{"formula": "TiGe2", "sg": "Immm, No. 71", "case": "(010) surface, d_slab = 5.3 Å", "xc": "PBEsol", "density of states within about 0.2 eV of the Fermi energy [states/eV per atom]": 0.741}
{"formula": "B2 AlFe", "case": "(110) surface, d_slab = 4.0 Å", "xc": "LDA", "density of states within about 0.2 eV of the Fermi energy [states/eV per atom]": 1.085, "spin polarization near EF [%]": -55.24, "largest local magnetic moment (spin contribution) [μB]": 1.906}
{"formula": "rhombohedral V2O3", "case": "(0001) surface, d_slab = 9.6 Å", "xc": "WC", "density of states within about 0.2 eV of the Fermi energy [states/eV per atom]": 0.508, "spin polarization near EF [%]": 81.25, "largest local magnetic moment (spin contribution) [μB]": 2.047}
{"formula": "Co2ZrSi2", "sg": "I4/mmm", "xc": "PBEsol", "density of states within about 0.2 eV of the Fermi energy [states/eV per atom]": 0.516}